{"formula": "MoW2S3Se3", "case": "ultrathin sheet", "xc": "DFT-r2SCAN", "remark": "doubtful", "ionization energy [eV]": 6.1}
{"formula": "orthorhombic Fe2CoNiB2", "sg": "Fmm2, No. 42", "xc": "DFT-r2SCAN", "average DOS within approximately ±0.2 eV of the Fermi level [states/eV per atom]": 0.584, "spin polarization near the Fermi level [%]": -47.71, "largest on-site spin moment [μB]": 2.247}